Task: estimate the PET-OMat-S (machine-learned potential) result for V2OH2F2 (space group C2/c) (remark: doubtful: the cell and its end members may not have kept one structure).
Answer: alloy formation enthalpy from the C2/c parent compounds V2OF4 and V2OH4 23.87 meV atom⁻¹

Q: What does PBEsol give for Zr2CoPd3Ge3 (space group Amm2)?
A: The volume per atom is 16 Å^3/atom.

Q: What does PET-MAD-S 1.6 (machine-learned potential) give for a neutral missing barium atom in Ba3SrPt3 (space group R-3) (28-atom simulation cell, with respect to the elemental phases)?
A: The E_f is 2.5 eV.

Q: What does PBEsol give for the (001) surface of HfVO4 (space group P21/c) (d_slab = 14.6 Å)?
A: The near-Fermi-level density of states (DOS, window half-width ≈ 0.2 eV) is 0.376 states/eV per atom, the spin polarization near E_F is 99.99 % and the largest local spin magnetic moment μ_spin is 1.183 μ_B.

Q: What does PBEsol give for the (110) surface of TiVWMn (space group F-43m) (10.6 Å film)?
A: The work function is 4.6 eV.

Task: estimate the HSE06 result for BaCa2Br6 (space group P-31m).
Answer: calculated width of the largest electronic gap close to E_F 5.900 eV and calculated HOMO-LUMO energy gap ΔE_HL 5.900 eV

Task: estimate the HSE06 result for the (110) surface of V3Cr5 (space group P4/mmm) (6.1 Å film).
Answer: work function 4.9 eV

Task: estimate the HSE06 result for oxygen on the nitrogen site (next to 6 In) in In6GaN7 (space group R-3) (doped with 14.3% oxygen).
Answer: calculated width of the largest electronic gap close to E_F 0.518 eV and calculated HOMO-LUMO energy gap ΔE_HL 0.000 eV